Calculated properties

With PBE0-1/3, we obtain for GaGeTe in C2/m (+0.75% uniaxial strain along [100]) a calculated band gap of 1.72 eV.
Calculations on WC-type MoC (biaxially strained by -1% in the (0001) plane) with hybrid DFT (HSE06) yield a calculated band gap of 0.00 eV. In the lab, unstrained MoC (phase not stated) shows a band gap of 0 eV (a metal, no gap).
Calculations on orthorhombic GaAl₃P₃Sb in Pmm2 (in the GaAl₃P₃As lattice) with hybrid DFT (HSE06) yield a calculated smallest direct gap of 1.393 eV.
With r²SCAN+D3(BJ), we obtain for rhombohedral calcium indium tin oxide CaIn₂SnO₆ in R3 (biaxially strained by +1.5% in the (101̄0) plane) a calculated smallest direct gap of 2.370 eV.
Calculations on YTaN2O in Fmm2 with hybrid DFT (HSE06) yield a density of 8.481 g/cm³, a mean distance to the nearest neighbour of 2.052 Å, a lattice constant a of 7.707 Å, a lattice constant b of 8.048 Å, a lattice constant c of 7.926 Å and a mean distance from the Y site to its 8 nearest neighbours of 2.597 Å.
Calculations on hexagonal lanthanum nitride LaN in P6₃/mmc with revPBE0 yield a calculated band gap of 2.05 eV.
Calculations on tetragonal intermetallic MoNbAl₂ in P4/mmm with DFT-PBEsol yield a lowest optical phonon at the zone centre (negative if imaginary) of 208.3 cm⁻¹.
With PBEsol+DMFT, we obtain for XA-type Fe₂CoSi a largest lasting moment of a d shell in the paramagnet of 2.431 μB and a largest instantaneous moment of a d shell of 2.669 μB.
With r²SCAN+D3(BJ), we obtain for rhombohedral Ca₂TlIO₆ in R3 (remark: without LO-TO splitting) a top optical phonon of 695 cm-1.
Calculations on hexagonal TiZrCGe in P6̄m2 with DFT (r2SCAN) yield an energy of formation of -0.89 eV/atom.
Calculations on rhombohedral ordered GaAs₀.₆Sb₀.₄ in R3m with hybrid DFT (HSE06) yield a calculated band gap of 0.22 eV. As measured, GaAs0.6Sb0.4 (alloy, F-43m) has a band gap of 0.95 eV (298 K, E0 transition; flash-evaporated films and bulk samples, optical measurement).
With hybrid DFT (HSE06), we obtain for hexagonal intermetallic Mg₇In in P6̄m2 a density of states within about 0.2 eV of the Fermi level of 0.331 states/eV per atom.
Calculations on tetragonal ordered Hf₀.₅Ti₀.₅Sn in P4/mmm (in the HfTiAl₂ lattice) with r²SCAN-L yield a density of states within about 0.2 eV of the Fermi level of 0.487 states/eV per atom and a mean Fermi velocity of 5.098 10⁵ m/s.
Calculations on tetragonal intermetallic WRuIr₂ in P4/mmm with MS-B86bl yield a density of states within about 0.2 eV of the Fermi level of 0.461 states/eV per atom and a mean Fermi velocity of 5.604 10⁵ m/s.
Calculations on rhombohedral lutetium thallium indium chloride LuTl₂InCl₆ in R3 with DD-PBE0 yield a calculated smallest direct gap of 5.134 eV.
With DFT (r2SCAN), we obtain for monoclinic Sr₃Al₂As₃P in C2 (-2.4% axial strain in the [100] direction) a volume of 26.2 Å³/atom.
Calculations on tetragonal cesium lithium gold fluoride Cs₂LiAuF₆ in I4/mmm (shear strain of +2.25% between the [110] and [001] directions) with DD-r²SCANH yield a calculated smallest direct gap of 6.328 eV.
With DFT (LDA), we obtain for trigonal lutetium zirconium palladium antimonide LuZrPd₂Sb₂ in P3̄m1 (in the LaZrPd₂Sb₂ lattice) a density of states within about 0.2 eV of the Fermi level of 0.619 states/eV per atom.
With rVV10, we obtain for triclinic NBrCl in P1̄ (biaxially strained by +0.8% in the (100) plane) a calculated smallest direct gap of 1.526 eV.
With SOGGA11, we obtain for tetragonal strontium lead sulfide Sr₄PbS₅ in I4/mmm an energy of formation of -1.62 eV/atom.
With DFT (r2SCAN), we obtain for rhombohedral hafnium niobium carbide HfNb₂C₂ in R3̄m a density of 9.587 g/cm³, a mean distance to the nearest neighbour of 2.213 Å, a lattice constant a of 3.192 Å, a lattice constant c of 22.87 Å and a mean distance from the Nb site to its 3 nearest neighbours of 2.188 Å.
Calculations on monoclinic Ca₅AsP₇ in Cm with DSH yield a calculated band gap of 1.94 eV.
With DFT-PBEsol, we obtain for BaNi3O4 in Cmmm (on the lattice of BaCu3O4) (remark: without LO-TO splitting) a top optical phonon of 569 cm-1.
With MACE-MPA-0 (machine-learned potential), we obtain for hexagonal V₂W₃C₂N₃ in P6̄m2 an elastic constant C44 of 104.4 GPa, a Poisson's ratio (Hill average) of 0.340, a longitudinal speed of sound in a polycrystal of 6.827 km/s, a transverse speed of sound in a polycrystal of 3.358 km/s and an elastic Debye temperature of 528.4 K.
With PET-MAD-S 1.6 (machine-learned potential), we obtain for orthorhombic SiSnGe₂O₈ in Imm2 a lowest optical phonon at the zone centre (negative if imaginary) of 139.5 cm⁻¹, a mean lattice thermal conductivity at 300 K of 19.09 W/(m K) and a mean lattice thermal conductivity at 300 K with a single isotope of each element of 19.78 W/(m K).
Calculations on Cr2InGaO6 in Pm (on the lattice of Mo2InGaO6) with DFT (r2SCAN) (remark: doubtful: the cells may differ in a second way, such as a distortion that only some of them made, so their differences needn't come from the stated change; without LO-TO splitting) yield a top optical phonon of 696 cm-1.
With PET-OMAD-S (machine-learned potential), we obtain for monoclinic Al₂BiAsTe₄ in P2/m (remark: without LO-TO splitting) a top optical phonon of 236 cm-1.
With vdW-DF2, we obtain for hexagonal CaHOBr in P6₃mc a lowest optical phonon at the zone centre (negative if imaginary) of 39.29 cm⁻¹.
Calculations on monoclinic HfPtSSe₃ in Pm with rVV10 yield a shear modulus (Hill average) of 21.50 GPa, a Young's modulus (Hill average) of 54.67 GPa and a Poisson's ratio (Hill average) of 0.271.
With hybrid DFT (HSE06), we obtain for tetragonal Ru₂GeAl in P4/mmm a lowest optical phonon at the zone centre (negative if imaginary) of 89.96 cm⁻¹.
With DFT (r2SCAN), we obtain for tetragonal barium germanide BaGe₂ in I4₁/amd (in the BaSi₂ lattice) (remark: doubtful: two programs disagree under PBEsol) a resistivity times mean free path, ρλ (along c) of 44.02 10⁻¹⁶ Ω m².
With hybrid DFT (HSE06), we obtain for Zr2TaNbGe2 in Immm a density of states within about 0.2 eV of the Fermi level of 0.365 states/eV per atom.